Computed values

Q: What does HSE06 give for a Si atom (bonded to 4 N at 1.70 to 1.84 Å; 1.9 Å from the defect's centre; 3.6 Å into the amorphous Si2N2O from the other interface) at an N vacancy (charge +1; 4.6 Å into the amorphous Si2N2O from the interface) in a stack of Si2N2O/Si(001) interface (remark: one small model of the interface)?
A: The intrinsic-atomic-orbital (IAO) charge of Si (ground state) is 1.48 e.

Task: estimate the HSE06 result for a Si atom (bonded to 1 O at 1.61 Å, 2 N at 1.74 to 1.76 Å and 1 Cl at 2.04 Å; bonded to the added Cl; 1.8 Å into the amorphous Si4O5N2 from the interface) at a Si dangling bond (backed by two N and one O) with added Cl (charge 0; 2.3 Å into the amorphous Si4O5N2 from the interface) in a stack of Si4O5N2/Si(001) interface (remark: one small model of the interface).
Answer: intrinsic-atomic-orbital (IAO) charge of Si (ground state) 1.49 e

Q: What does HSE06 give for a Si atom (bonded to 3 O at 1.61 to 1.64 Å and 1 Si at 2.41 Å; 1.2 Å from the defect's centre; 3.3 Å into the amorphous SiO2 from the interface) at an O vacancy (charge 0; 2.7 Å into the amorphous SiO2 from the interface) in a stack of SiO2/Si0.5Ge0.5(001) strained to Si (remark: one small model of the interface; the alloy is an ordered stand-in)?
A: The intrinsic-atomic-orbital (IAO) charge of Si (ground state) is 1.40 e.

Task: estimate the HSE06 result for a Si atom (bonded to 3 Si at 2.33 to 2.35 Å; 0.0 Å from the defect's centre; 0.5 Å into the Si0.75Ge0.25 from the interface) at a Si dangling bond (backed by three Si, a centre of the Pb family) (charge -1; 0.5 Å into the Si0.75Ge0.25 from the interface) in a stack of SiO2/Si0.75Ge0.25(110) strained to Si (remark: one small model of the interface).
Answer: intrinsic-atomic-orbital (IAO) charge of Si (ground state) -0.33 e

Task: estimate the HSE06 result for a Si atom (bonded to 1 H at 1.60 Å and 3 Si at 2.32 to 2.35 Å; bonded to the added H; 6.2 Å into the Si from the interface) at interstitial H (charge +1; 7.0 Å into the Si from the interface) in a stack of SiO2/Si(001) interface (remark: one small model of the interface).
Answer: intrinsic-atomic-orbital (IAO) charge of Si (ground state) 0.22 e